Computed values

HISS run on SrMgZnGa₂ (I-4m2) (remark: without LO-TO splitting) finished: highest zone-center phonon frequency = 241 cm⁻¹
DFT (PBEsol) run on Ca₂HfZrSbP₃ (Pm) (remark: without LO-TO splitting) finished: highest zone-center phonon frequency = 319 cm⁻¹
SevenNet-l3i5+D3(BJ) (machine-learned potential) run on GdOF (P4/nmm) (remark: without LO-TO splitting) finished: highest zone-center phonon frequency = 513 cm⁻¹
r2SCAN meta-GGA run on BeCd₅Te₆ (R3) (remark: without LO-TO splitting) finished: highest zone-center phonon frequency = 382 cm⁻¹
Stillinger-Weber (force field) run on ordered ZnSe₀.₈Te₀.₂ (I-4m2), +2% biaxial strain in the (100) plane (remark: without LO-TO splitting) finished: highest zone-center phonon frequency = 322 cm⁻¹
HSE06 hybrid DFT run on MgScPt (Cmcm), -3% biaxial strain in the (001) plane (remark: without LO-TO splitting) finished: highest zone-center phonon frequency = 369 cm⁻¹
HSE06 hybrid DFT run on Cr₂Co (Fd-3m) (remark: without LO-TO splitting) finished: highest zone-center phonon frequency = 310 cm⁻¹
PET-OMAD-S (machine-learned potential) run on InGa5Al2Sb8 (R3m) (remark: without LO-TO splitting) finished: highest zone-center phonon frequency = 317 cm⁻¹
DFT (PBEsol) run on VZrTa₂Ge₂ (I4mm) (remark: without LO-TO splitting) finished: highest zone-center phonon frequency = 277 cm⁻¹
SevenNet-l3i5 (machine-learned potential) run on K₅InO₄ (P2/m) (remark: doubtful: it relaxed to a cell whose proportions differ from the given one's by over 8%; without LO-TO splitting) finished: highest zone-center phonon frequency = 412 cm⁻¹
PBE0 run on ordered Ba₀.₈Ca₀.₂Te (I4/mmm), +2.4% biaxial strain in the (110) plane (remark: without LO-TO splitting) finished: highest zone-center phonon frequency = 151 cm⁻¹
PET-OMat-S (machine-learned potential) run on Ga3AlP2Sb2 (P3m1), +2% uniaxial strain along [11-20], other dimensions held (remark: without LO-TO splitting) finished: highest zone-center phonon frequency = 395 cm⁻¹
r2SCAN+rVV10 run on WSnS₂Se₂ (P-3m1) (remark: without LO-TO splitting) finished: highest zone-center phonon frequency = 377 cm⁻¹
MACE-MPA-0 (machine-learned potential) run on K2LiAgThO4 (Cm) (remark: without LO-TO splitting) finished: highest zone-center phonon frequency = 574 cm⁻¹
r2SCAN meta-GGA run on CsLi₂F₃ (Immm), on the lattice of RbLi2F3 (remark: without LO-TO splitting) finished: highest zone-center phonon frequency = 467 cm⁻¹
r2SCAN+D3(BJ) run on ordered TiS₁.₅Se₀.₅ (P-3m1) (remark: without LO-TO splitting) finished: highest zone-center phonon frequency = 377 cm⁻¹
SevenNet-l3i5 (machine-learned potential) run on Ta₂VGe₆ (C222) (remark: without LO-TO splitting) finished: highest zone-center phonon frequency = 258 cm⁻¹
DFT (PBEsol) run on AlSiCN (P3m1) (remark: without LO-TO splitting) finished: highest zone-center phonon frequency = 792 cm⁻¹
r2SCAN meta-GGA run on K₂Tl₃InCl₆ (C2) (remark: without LO-TO splitting) finished: highest zone-center phonon frequency = 150 cm⁻¹
r2SCAN meta-GGA run on HfNi₃ (Pm-3m) (remark: without LO-TO splitting) finished: highest zone-center phonon frequency = 243 cm⁻¹
PET-MAD-S 1.6 (machine-learned potential) run on TiTaNbIr (F-43m), -0.5% biaxial strain in the (001) plane (remark: without LO-TO splitting) finished: highest zone-center phonon frequency = 238 cm⁻¹
MACE-MPA-0 (machine-learned potential) run on SrPdP (I4₁md), -1% uniaxial strain along [100] (remark: without LO-TO splitting) finished: highest zone-center phonon frequency = 250 cm⁻¹
DFT (PBEsol) run on ordered Sn₀.₃₇₅Si₀.₆₂₅ (R3m) (remark: without LO-TO splitting) finished: highest zone-center phonon frequency = 456 cm⁻¹
HSE06 hybrid DFT run on InSnSb (F-43m) (remark: without LO-TO splitting) finished: highest zone-center phonon frequency = 75 cm⁻¹